Crystal; Symmetry; Method; Heat of formation [eV/atom]
Mg1 N2 Zn2; Pmma; HSE06; -0.2
C3 Mo2 Nb2; Pmn21; r²SCAN; -0.3